{"formula": "TiSi2", "sg": "Cmcm", "case": "free-standing 1.51 nm diameter [001] nanowire, 45 atoms per repeat, as Ti15Si30", "xc": "RPBE on rescaled r2SCAN geometries", "density of states at the Fermi level [states/(eV atom)]": 0.425}
{"formula": "Ti₇₂W₁₈N₁₀ in amorphous form", "case": "formed by rapid cooling of the melt", "xc": "PBEsol", "remark": "a learned potential made the glass", "N(E_F) [states/(eV atom)]": 1.1}